{"formula": "Pt₃Pr", "sg": "Pm-3m, No. 221", "xc": "r²SCAN", "remark": "4f moments left out", "magnetic moment [μB per atom]": 0.0}